compound & space group & case & method & result \\
\hline
NbCr3Al2C2 & No. 156 & - & DFT-HSE06 & density of states within about 0.2 eV of the Fermi level 0.304 states/eV per atom; shear modulus (Hill average) 143.8 GPa; Young's modulus (Hill average) 350.1 GPa; elastic constant C11 384.8 GPa; elastic constant C12 105.2 GPa; elastic constant C13 131.9 GPa \\
VWZn & No. 156 & biaxially strained by +2% in the (11-20) plane, cell otherwise fixed & DFT-r2SCAN & mean distance to the nearest neighbour 2.619 Å; shortest distance from Zn to its first shell of neighbours 2.619 Å; longest distance from Zn to its first shell of neighbours 3.145 Å \\
HfW2TaC4 & No. 12 & - & SOGGA & density of states within about 0.2 eV of the Fermi level 0.260 states/eV per atom \\
La4ZnAg2Ga & No. 166 & R-3m-ordered, unlike-pair fraction 50% & DFT-r2SCAN & calculated band gap 0.00 eV \\